First-principles data

| Compound | Space group | System | Theory | Remark | Result |
|---|---|---|---|---|---|
| HCOOH* + Cl* → HCOO* + HCl* step on the (100) surface of Rh | - | - | harmonic transition-state theory on rev-vdW-DF2 | this method missed its lab check on barriers; freeing the products takes more than this barrier; probably too high; no saddle, and the path may rise further; a reactant or product has no intact minimum | log10 k_fwd (s⁻¹ per site, unit coverages) at 200 °C 3.4; log10 k_fwd (s⁻¹ per site, unit coverages) at 300 °C 5.3; log10 k_fwd (s⁻¹ per site, unit coverages) at 400 °C 6.6 |
| baddeleyite-type HfO2 | - | vanadium substituting for hafnium, charge -1, spin 1, about C1 symmetry, nucleus: Hf with 7 O at 2.04 to 2.25 Å, 3.4 Å from the atom with the most spin | DD-PBE0 on HSE06 geometries | - | spin density integrated over the atom's Voronoi cell 0.001 electrons |
| hafnon (HfSiO4) | - | complex formed by fluorine substituting for oxygen and nitrogen substituting for oxygen, charge +1, spin 1/2, about Cs symmetry, nucleus: O with 1 Si at 1.63 Å and 2 Hf at 2.10 to 2.32 Å, 2.96 Å from the atom with the most spin, mean of 2 alike | r2SCAN on HSE06 geometries | - | ¹⁷O NQCC -2.76 MHz; spin density integrated over the atom's Voronoi cell 0.014 electrons |
| La/Ta-codoped HfO2 in the antipolar Pbca phase, 6.25 cation% La and 6.25 cation% Ta | - | ε_xx = ε_yy = 0% referred to the polar phase's (001) plane, this phase's own lowest-energy orientation, one SQS realization, Hf28La2Ta2O64 | DFT (r2SCAN) | not checked against measurements | pseudocubic lattice parameter, shortest axis 5.046 Å; intermediate pseudo-cubic cell parameter 5.070 Å; longest cell edge in the pseudocubic setting 5.274 Å |
| MoN | Pnma | interstitial Ga | RPBE on r2SCAN geometries | not checked against measurements; the perfect host can distort, which makes this less sure; it pushes an atom of N off its site | heat of solution of Ga from bulk gallium 7.01 eV |
| α-Ga2O3 (R-3c) doped with F on 4.17% of the O sites (2.6×10²¹ cm⁻³) | - | neutral dopants on a regular lattice, r2SCAN cell of the dopant-free crystal, SOC off | TASK on r2SCAN geometries | not checked against measurements | ΔE_VBM (doped minus undoped, host cores aligned) -0.081 eV; retained spectral weight at the valence band maximum (VBM) 90 %; percentage contribution of fluorine to the valence band maximum (VBM) 0.2 %; CBM shift upon doping, with host-core alignment -0.231 eV; Bloch character retained by the conduction band edge 99 %; F character at the bottom of the conduction band 1.0 % |
| non-crystalline In-Ga oxide of metal composition In:Ga = 1:2 | - | O atom (of a hydroxyl; neighbours Ga at 1.92 Å (which has 4 O), In at 2.13 Å (6 O); H at 0.976 Å; 0.98 Å from the defect) at interstitial H (charge +1; as a hydroxyl; nearest metals Ga at 2.5 Å, In at 2.6 Å, Ga at 2.7 Å, Ga at 2.8 Å and In at 3.2 Å), broadening width 1 eV, energies corrected to reproduce the experimental peak in ZnO | r2SCAN with a full core hole | such values missed their lab check; a learned potential made the glass | O K-edge onset energy (σ = 0.25 Mb) 533.65 eV; O K-edge XAS intensity-weighted average energy (IWAE, 528–548 eV) 539.51 eV; X-ray absorption peak energy E_p (O K edge, 1st of 2 peaks) 538.1 eV; O K-edge NEXAFS peak energy (2nd peak out of 2) 544.4 eV |
| MgO | Fm-3m | Na on Mg's site next to Ti on Mg's site, charge -1, spin 1, about C2v symmetry, nucleus: O with 5 Mg at 2.07 to 2.13 Å and 1 Ti at 2.17 Å, 2.17 Å from the atom with the most spin, mean of 2 alike | hybrid DFT (HSE06) | - | oxygen-17 hyperfine interaction tensor eigenvalue closest to zero -2.24 MHz; oxygen-17 hyperfine interaction tensor eigenvalue with the middle absolute value 2.70 MHz; ¹⁷O principal hyperfine coupling constant (largest in magnitude) 3.29 MHz; core contribution to the ¹⁷O Fermi contact term 0.52 MHz |
| the product complex of the gas-phase silylation Co(CH2CHCH2)(CO)3 + Si2Cl6 → Co(SiCl3)(CO)3 + SiCl3CH2CHCH2 | - | singlet | ωB97X-D3(BJ) | - | Si–C distance (bond formed in the reaction) 1.86 Å; bond order (Mayer) of the Si–C bond formed on going from reactants to products 1.09 |
| Ir(CH2CHCH) adsorbed on Si-terminated IrSi(011) (axes b < a < c) precovered with 15.3 Si per nm² | - | 1.57 nm² cell | RPBE//rev-vdW-DF2 | the same calculation in rev-vdW-DF2 missed its lab check on clean surfaces; the surface itself rearranges; the layer is metastable | formation energy relative to Ir(s), CH4(g) and H2(g) 2.31 eV |
| beta-Ga2O3 | #12 | complex formed by germanium substituting for gallium and nitrogen substituting for oxygen, charge-state-specific ground-state geometry | hybrid DFT (HSE06) | the pair may not be bound; not checked against measurements | formation energy change ΔE_form at the VBM for defect charge +2 and a -1.5% hydrostatic change in cell volume 29 meV; formation energy change ΔE_form at the VBM for defect charge +2 and a +1.5% hydrostatic change in cell volume -28 meV; change in defect formation energy at -2% biaxial strain in the (001) plane for charge state +2, with the Fermi level at the VBM 317 meV; change in defect formation energy at +2% biaxial strain in the (001) plane for charge state +2, with the Fermi level at the VBM -103 meV; formation energy change ΔE_form at the VBM for defect charge +2 (uniaxial stress ∥ [100], -1% strain) 87 meV; formation energy change ΔE_form at the VBM for defect charge +2 (uniaxial stress ∥ [100], +1% strain) -81 meV |
| rhombohedral Bi3SbTe6 | #166 | carbon at an interstitial site, chemically ordered alloy | DD-RSH-CAM | a lower state may be missing; spin-orbit coupling matters here, and is left out; a charge may not be stable; this method missed its lab check | trap level E_t − E_v (4+/1+) 0.07 eV; trap depth E_c − E_t (4+/1+) 0.49 eV |